DFT results

PBEsol on r2SCAN+rVV10 geometries run on slab model of the orthorhombic Pca21 Hf0.5Zr0.5O2 (100) surface (free-standing, 2 cation layers), polar axis c, Hf and Zr in alternate planes, with 2 H2O taken up on each face per 26 Å² cell (remark: the same calculation in r2SCAN+rVV10 missed its lab check) finished: γ_surf (mean of both faces, relative to the crystal and free H2O at 0 K) = -0.19 J m⁻²
r2SCAN+rVV10 run on Pca2₁ HfO2 with 6.25% Nb on cation sites and 3.12% N on anion sites, stress-free, one quasi-random Hf30Nb2O62N2 cell, uniform polarization reversal with oxygen crossing the cation planes, through Pbcm (remark: this method missed its lab check; real films switch at far lower fields) finished: E_c (intrinsic, max. path slope, forward) = 17.2 MV/cm, ideal coercive field from the steepest point of the switching energy profile, backward = 17.1 MV/cm
r2SCAN-D4/SMD//B3LYP-D4 with no outer waters run on aqueous conversion of [SiO2F2]²⁻ (tetrahedral, singlet) to [SiOF2(OH)2]²⁻ (trigonal bipyramidal, singlet), balanced by liquid water (remark: not checked against measurements) finished: ΔG° at 25 °C = 11.3 kJ/mol
RPBE//rev-vdW-DF2 run on the reaction Al(acac)I2* → Al(acac)I* + I* on Al-terminated θ-CuAl2(001), acac: acetylacetonate finished: apparent activation barrier, referenced to the gas-phase reactant = -0.44 eV
r2SCAN run on sigma-5 (210)[001] symmetric tilt grain boundary in fcc Cu with F impurity, substituting on the most open Cu site, one solute atom per 0.86 nm² (remark: this method missed its lab check; the solute relaxes over 1 Å off that site) finished: E_seg vs. substitutional solute in bulk Cu (E_seg < 0: segregation favored) = -0.50 eV
r2SCAN+rVV10 on r2SCAN geometries run on interstitially incorporated Mo in amorphous HfAl2O5, mean over cells' lowest sites (remark: not checked against measurements; a learned potential made the glass) finished: (5+/3+) level relative to the valence band maximum = 1.64 eV, (3+/2+) level relative to the valence band maximum = 2.69 eV, (2+/0) level relative to the valence band maximum = 3.36 eV
r2SCAN ΔSCF on r2SCAN+rVV10 geometries run on 0.25 ML O(hcp)/Ru(0001)-(2×2), Si atom (bonded to 3 H and Cl) of intact adsorbed SiH3Cl, coverage 0.99 per nm² (remark: not checked against measurements; at best metastable, as a reacted form is lower) finished: shift in Si 2p3/2 binding energy from that of Si bonded to 3 H and Cl in SiH3Cl vapor, after adding the surface's pre-adsorption work function = -1.44 eV, initial-state part of the Si 2p3/2 shift (relative to Si bonded to 3 H and Cl in gaseous SiH3Cl, after adding the adsorbate-free surface's work function) = 0.95 eV, final-state (screening) part of the Si 2p3/2 shift (relative to Si bonded to 3 H and Cl in gaseous SiH3Cl, after adding the adsorbate-free surface's work function) = -2.39 eV
ωB97M-V//ωB97X-D3(BJ) run on gas-phase dissociative electron attachment e⁻ + Sn(OH)(acac) → Sn(OH)⁻ + acac, acac: acetylacetonato (remark: not checked against measurements) finished: thermochemical threshold E_th(0 K) = 3.12 eV
r2SCAN-D4/SMD//B3LYP-D4 run on oxidation of a model Si(100) site by H2O2 in water (Si-Si bond of SiHF-Si, edge of a Si10 cage with H caps), 3 further explicit waters, etchant at 1 mol/L, multistep oxidation (remark: this method missed its lab check) finished: Gibbs free energy barrier at 25 °C (largest rise from the reactants or any preceding minimum) = 41.4 kJ/mol, log10 k (Eyring, per bond, k in s⁻¹, 25 °C, 1 M etchant) = 5.5
self-consistent HSE06 on r2SCAN+rVV10 geometries run on (0001)-oriented wurtzite-type GaN between N-terminated WN(0001) electrodes at zero bias, 8 cation planes thick, NiAs-type WN strained to fit the film, abrupt single-domain model (remark: the same calculation in HSE06 missed its lab check; an electrode reconstructed; in GaN, electron barriers came out too high and hole barriers too low; a hybrid is unreliable in the metal) finished: E_C − E_F at the interface that the polarisation points away from = 2.24 eV, electron barrier height for polarization directed toward the interface = 2.35 eV, p-type SBH (polarization away from the interface) = 1.03 eV, p-type SBH (polarization into the interface) = 0.92 eV
r2SCAN run on zinc-blende InP in F-43m, C on P's site next to S on P's site, charge 0, Cs symmetry, local vibrational mode: the 2nd highest of 3 finished: fraction of the mode's kinetic energy localized on the defect's C atom = 0.95, proportion of the vibrational mode's kinetic energy carried by an In neighbour 2.23 Å away from the C of the defect (greater share of 2 such neighbours) = 0.02, fraction of the mode's kinetic energy on an In atom 2.23 Å from the defect's C (smaller fraction of 2 such atoms) = 0.02, angle between ⟨110⟩ and the displacement of the defect C atom = 1 °
DLPNO-CCSD(T)/CBS//B3LYP-D4 plus ωB97M-V/SMD solvation run on hydrolytic splitting of the silicon–oxygen bond of Si(OH)F2-OH with water as solvent, 3 further explicit waters, in pure water, associative path (remark: this method missed its lab check; the change with temperature is unreliable; a lower path may exist) finished: base-10 logarithm of the per-bond Eyring rate (s⁻¹) in neat water at 80 °C = 0.0, base-10 logarithm of the per-bond Eyring rate (s⁻¹) in neat water at 160 °C = 0.9
r2SCAN run on a-InGaZnO (In:Ga:Zn = 1:3:2), In atom (bonded to 6 O; 2.37 Å from the defect) at an O vacancy holding one H (charge +1; as H on metal; the missing O was bonded to 1 In and 3 Ga; nearest metals Ga at 1.6 Å, Ga at 2.3 Å, In at 2.4 Å, Ga at 2.5 Å and Ga at 3.1 Å) (remark: such values missed their lab check, which had only other elements; a learned potential made the glass; the sign means little, as η is near 1) finished: QCC C_Q for In-115 = -155 MHz, asymmetry parameter of the nuclear quadrupole interaction = 0.96
r2SCAN run on amorphous InZnO_x (In/Zn = 1/2), O atom (bonded to 3 In and 1 Zn; 2.69 Å from the defect) at an O vacancy (charge +2; the missing O was bonded to 3 In and 2 Zn; nearest metals Zn at 2.2 Å, In at 2.4 Å, In at 2.4 Å, Zn at 2.4 Å and In at 2.6 Å) (remark: such values missed their lab check; a learned potential made the glass) finished: ¹⁷O C_Q = 1.55 MHz, asymmetry parameter of the nuclear quadrupole interaction = 0.74
HSE06 run on substitutional Ti on the Hf site in freestanding 1T-HfSe2 monolayer (remark: a lower bound, as the guest's own compounds aren't counted; not checked against measurements) finished: formation enthalpy of the neutral defect, ΔH_f(q = 0), Hf-rich, Ti chemical potential set by hcp Ti = 0.90 eV, formation enthalpy of the neutral defect, ΔH_f(q = 0), Se-rich, Ti chemical potential set by hcp Ti = -3.75 eV
ωB97M-V//ωB97X-D3(BJ) run on gaseous V(O)H2⁻, anion of: dihydridooxovanadium finished: spin degeneracy of the electronic ground state = 3
r2SCAN-D4//ωB97X-D3(BJ) run on the gas-phase reaction Si(CH3)3(OCH3) + Si(OH)2(OSiH3)2 → Si(CH3)3(OSi(OH)(OSiH3)2) + CH3OH, second reactant: a molecular model of a geminal silanol; surface modeled: silica (remark: not checked against measurements) finished: enthalpy change from reactants to products at 298 K = -23.5 kJ/mol
rev-vdW-DF2//r2SCAN+rVV10 run on bare C-type (bixbyite) In2O3(111), etch step HCl(g) → Cl (on 2 In) + H (on 1 O) (HCl splitting its H-Cl bond, starting over In and O), 1.78 nm² cell (remark: not checked against measurements) finished: product energy relative to the separated reactants = -2.46 eV
r2SCAN run on low-density a-InGaZnO4 (ρ = 5.24 g/cm³), O atom (bonded to 1 In, 2 Ga and 1 Zn; 2.87 Å from the defect) at an O vacancy holding one H (charge +1; as H on metal; the missing O was bonded to 1 In and 2 Zn; nearest metals Zn at 1.8 Å, In at 2.2 Å, Zn at 2.9 Å, Ga at 3.1 Å and Ga at 3.2 Å) (remark: not checked against measurements; a learned potential made the glass; without the cell's charged background, about 0.2 eV higher per unit of positive charge; with the core hole its sign may differ) finished: initial-state O 1s core-level binding energy shift relative to the O average in the defect-free film = 0.91 eV, initial-state ΔBE(O 1s) vs. the same atom without the defect = 0.04 eV
r2SCAN + Landauer transport run on cobalt at the Σ5 [001](310) symmetrical tilt grain boundary in fcc rhodium, substituting for Rh, 4.38 solute atoms per nm² (remark: this method missed its lab check on pure metals' clean boundaries; the solute changed the boundary's structure; the functionals differ widely on the added resistance; what a magnetic solute adds depends strongly on the functional; may not be converged) finished: ΔRA relative to the clean boundary = 0.028 fΩ m², resistance-area product = 0.552 fΩ m², average reflection probability R = 56.7 %, areal Landauer conductance = 1.026 ×10¹⁵ S/m²
r2SCAN+rVV10 run on amorphous HfO2 with 6.7 OH per nm², reaction [C4H10O3P]H* + Hf(MeCp)2Me(OMe) → [C4H10O3P]Hf(MeCp)2(OMe)* + CH4 (Hf(MeCp)2Me(OMe) = methoxo(methyl)bis(methylcyclopentadienyl)hafnium) at a full inhibitor layer of butylphosphonic acid (bound by BuPO3H2 + OH* → PC4H10O3* + H2O; 3.3 per nm²), 1.19 nm² cell (remark: not checked against measurements; one patch of a glass that a learned potential made) finished: ΔE_TS (vs. separated reactants) = 0.07 eV, energy barrier with respect to the adsorbed state = 0.99 eV
optB88-vdW run on NO adsorbed on bare C54-TiSi2(001), coverage 0.64 per nm², intact (remark: the thin slab distorts; the surface is metastable, as it has a lower form; at best metastable, as a reacted form is lower in r2SCAN+rVV10) finished: shortest O(adsorbate)-Ti(surface) bond length = 1.94 Å
rev-vdW-DF2 run on N(CH3)2 overlayer on tetragonal MoSi2(110) (mixed Mo/Si termination), 1.25 nm² cell (remark: not checked against measurements) finished: ΔE_f per adsorbate at θ = 0.8 nm⁻² (ref. CH4(g), NH3(g), H2(g)) = 1.07 eV, ΔE_f per adsorbate at θ = 1.6 nm⁻² (ref. CH4(g), NH3(g), H2(g)) = 1.14 eV, ΔE_f per adsorbate at θ = 2.4 nm⁻² (ref. CH4(g), NH3(g), H2(g)) = 1.11 eV, ΔE_f per adsorbate at θ = 3.2 nm⁻² (ref. CH4(g), NH3(g), H2(g)) = 1.13 eV, ΔE_f per adsorbate at θ = 4.0 nm⁻² (ref. CH4(g), NH3(g), H2(g)) = 1.24 eV, ΔE_f per adsorbate at θ = 4.8 nm⁻² (ref. CH4(g), NH3(g), H2(g)) = 1.36 eV
rev-vdW-DF2//r2SCAN+rVV10 run on unpassivated Mo(110) surface, reaction MoCl3* → MoCl2* + Cl* (further dissociation; following MoCl5 → MoCl4* + Cl* and then MoCl4* → MoCl3* + Cl*; the grafted Mo is bonded to three Mo of the surface), 1.12 nm² cell (remark: not checked against measurements) finished: E_act = 0.01 eV, reverse barrier = 0.56 eV